Computed values

According to HSE06 hybrid DFT, HgGa₂SiP₄ [I4̄] has a volume of 20.8 Å^3/atom. According to r2SCAN meta-GGA, CuIn₄N₄ [P6̄m2] has a volume of 16.7 Å^3/atom. According to r2SCAN meta-GGA, YZnO₂F [R3m] has a volume of 13.2 Å^3/atom. At the r2SCAN meta-GGA level, K₄MgP₁₄ [P1̄] shows a volume of 27.4 Å^3/atom. According to r2SCAN meta-GGA, Pb₂Bi₂O₇ [Ima2] has a volume of 15.7 Å^3/atom. At the r2SCAN+U level, La₇Mo₇O₃₀ [P1̄] shows a volume of 13.2 Å^3/atom. At the r2SCAN meta-GGA level, Ca₄ZnSi₇ [P3m1] shows a volume of 21.2 Å^3/atom. At the r2SCAN meta-GGA level, NaLi2As [Pnma] shows a volume of 19.6 Å^3/atom.